Hf at the Σ3 (112)[1-10] symmetric tilt grain boundary in bcc Mo (one solute atom per 0.73 nm²) was studied in DFT (r2SCAN) (remark: not checked against measurements), where its segregation energy to the free surface, referenced to a substitutional solute in bulk Mo, most favourable site on either fracture surface (negative favours segregation) equals -0.55 eV.